Computed values

CsCdSb (space group P63mc) by MACE-MPA-0 (machine-learned potential) (remark: without LO-TO splitting) → top zone-centre optical mode 144 1/cm
BrC5Cl3OS (space group P21/c) by rVV10 (remark: without LO-TO splitting) → top zone-centre optical mode 1664 1/cm